DFT results

| formula | symmetry | case | functional | remark | result | experimental value |
|---|---|---|---|---|---|---|
| rhombohedral BN | - | 2D form, 4 layers | HSE06@PBE | doubtful | electron affinity 1.25 eV | BN (cubic, F-43m): electron affinity -0.3 eV |
| Al8 Ta1 Ti1 | P2/m, No. 10 | (110) face, 10.2 Å film | GGA-PBE | - | mean nearest-neighbour (NN) spacing 2.702 Å; slab thickness between the outermost nuclei 9.095 Å; shortest interatomic distance 2.644 Å | - |